Computed values

Q: What does r2SCAN with semicore states give for an O atom (bonded to 3 In and 1 Ga at 1.87 to 2.43 Å) in amorphous InGaZnO4 (cooled at 3 K/ps) (defect-free, quenched sample 2) (remark: such values missed their lab check; a learned potential made the glass)?
A: The ¹⁷O C_Q is -2.64 MHz.